Compound & System & Method & Remark & Result \\
\hline
SiCl$_2$OC(CH$_3$)(CHC(CH$_3$)(O))(a) fragmentation to acac(a) + SiCl$_2$(a) on (111)-oriented CoSi$_2$ with a terminating layer of Si & acac: acetylacetonate & optB88-vdW//rev-vdW-DF2 & the same calculation in rev-vdW-DF2 missed its lab check & activation barrier from the adsorbed reactant 0.49 eV \\
the reaction Al(N(CH3)2)I2* → AlI2* + N(CH3)2* on Al-terminated γ-TiAl(110) & - & rev-vdW-DF2 & this method puts whole depositions too far uphill & reaction energy (each species adsorbed separately) 0.25 eV \\
product complex of the gas-phase silylation Ta(N(CH3)2)5 + SiH4 → Ta(N(CH3)2)4(SiH3) + HN(CH3)2 & singlet & PBE0-D3(BJ)//ωB97X-D3(BJ) & not checked against measurements & enthalpy at 298 K relative to the separated reactants 13.0 kJ/mol \\
gas-phase dissociation FeCp(CO)2⁻ → Fe(CO)2 + Cp⁻ & - & ωB97M-V//ωB97X-D3(BJ) & not checked against measurements; the double hybrid and the other functionals disagree & dissociation energy at 0 K 3.07 eV \\